DFT results

Compound, Case, Method, Result
ordered W0.5Mo0.5S2, "2D slab, +1.5% uniaxial strain in its plane, at right angles to a shortest lattice vector, other dimensions held", DFT-PBE, E_strained − E_unstrained 2.844 meV/atom; 2D uniaxial stress σ (positive in tension) 1.969 N/m
1T-TaSe2, -0.75% biaxial strain in the (0001) plane, PBE+D3(BJ), minimum optical phonon frequency ω_min at the Γ point (imaginary modes negative) 157.2 cm-1